Computed values

Ca<sub>2</sub>Pt<sub>3</sub>Si<sub>5</sub> in Ibam
functional: r2SCAN
calculated band gap: 0.0 eV

Cs<sub>2</sub>KAcI<sub>6</sub> in P2<sub>1</sub>/c
functional: r2SCAN+rVV10
calculated band gap: 4.4 eV